Simulation summary

1. low-density a-InGaZnO4 (ρ = 4.75 g/cm³), O atom (bonded to 1 Ga and 2 Zn; 2.99 Å from the defect) at interstitial H (charge -1; as H on metal; nearest metals Zn at 1.7 Å, In at 2.1 Å, Zn at 2.9 Å, In at 2.9 Å and Ga at 3.3 Å): DFT-r2SCAN (remark: such values missed their lab check; a learned potential made the glass; usually not the lowest form at this charge) nuclear quadrupole coupling constant C_Q of ¹⁷O 5.11 MHz, electric-field-gradient (EFG) asymmetry η 0.17
2. amorphous oxide of In and Ga in the atomic ratio 1:2, O atom (bonded to 2 In and 1 Ga; 3.99 Å from the defect) at an O vacancy holding one H (charge -1; as H on metal; the missing O was bonded to 4 Ga; nearest metals Ga at 1.7 Å, Ga at 2.0 Å, Ga at 2.2 Å, Ga at 2.2 Å and Ga at 3.3 Å): DFT-r2SCAN (remark: such values missed their lab check; a learned potential made the glass; it may ionize in a larger cell; metals trap two of the electrons, and in HSE06 such forms are almost never as stable as charge +1) nuclear quadrupole coupling constant C_Q of ¹⁷O 6.30 MHz, electric-field-gradient (EFG) asymmetry η 0.12
3. amorphous oxide of In and Zn in the atomic ratio 5:1, O atom (bonded to 3 In; 2.24 Å from the defect) at an O vacancy holding two H (charge +2; as one H on metal and a hydroxyl; the missing O was bonded to 4 In and 1 Zn; nearest metals Zn at 2.0 Å, In at 2.3 Å, In at 2.6 Å, In at 2.7 Å and In at 2.8 Å): HSE06 on r2SCAN geometries (remark: such values missed their lab check; a learned potential made the glass) nuclear quadrupole coupling constant C_Q of ¹⁷O 2.96 MHz
4. a-In–Ga–Zn–O with cation ratio In:Ga:Zn = 2:1:1, O atom (bonded to 1 In, 1 Ga and 2 Zn; 2.70 Å from the defect) at interstitial H (charge +1; as a hydroxyl; nearest metals Zn at 2.3 Å, Ga at 2.4 Å, Zn at 2.9 Å, Zn at 3.0 Å and In at 3.0 Å): HSE06 on r2SCAN geometries (remark: such values missed their lab check; a learned potential made the glass; the structure isn't a minimum in HSE06) nuclear quadrupole coupling constant C_Q of ¹⁷O 1.09 MHz